Computed values

Calculations on GaAlP2 in R3m with r2SCAN+rVV10 yield a G of 54 GPa and a tensile modulus of 135 GPa.
Calculations on Sn16Zn15CuSb32 in P-4, #81 with HSEsol yield a crystallographic density D_x of 5.78 g/cm^3 and an energy above the lowest-energy combination of other phases of 5 meV/atom.
With r²SCAN, we obtain for AlV2Se in P63/mmc, #194 (non-spin-polarized) a formation energy per atom of -0.1 eV atom⁻¹.
Calculations on Gd2AsI2 in P-3m1 with r2SCAN+rVV10 yield an interlayer sliding barrier of 1.22 meV/Å².